DFT results

## orthorhombic BCoPt [Fmmm, orthorhombic]
PET-OMat-S (machine-learned potential) results
remark: doubtful: it relaxed to a cell whose proportions differ from the given one's by over 8%
V/N: 10.9 A^3/atom

## orthorhombic BaO9Sn3Sr2 [Cmmm, orthorhombic]
PBE results
V/N: 14.1 A^3/atom

## hexagonal Se2SnZn [P-6m2, hexagonal]
rev-vdW-DF2 results
V/N: 31.1 A^3/atom

## rhombohedral Ni3O12Pb4Sr [R3, rhombohedral]
PBE+U results
V/N: 13.3 A^3/atom

## orthorhombic O5TiW [Amm2, orthorhombic], -0.75% (100) biaxial strain
PBE results
V/N: 13.1 A^3/atom

## rhombohedral PbSSeSn [R3m, rhombohedral], -1.6% (0001) biaxial strain
PET-MAD-S 1.6 (machine-learned potential) results
V/N: 26.7 A^3/atom

## LiAlS2 [Pmmm]
PBEsol results
V/N: 21.0 A^3/atom

## orthorhombic AlGa2P3 [C222, orthorhombic], +3% (010) biaxial strain
PBE results
V/N: 21.5 A^3/atom